First-principles data

When a zirconium-on-niobium antisite in ZnZrNb$_2$O$_8$ (space group P2, no. 3) (Wyckoff 1c, x = 0.5, y = 0.52, z = 0, in the chemical potential limit that most favors the defect) is calculated with r2SCAN with HSE06 band edges (remark: further charges may be stable), the energy of defect formation with the Fermi level at the gap centre is 0.60 eV.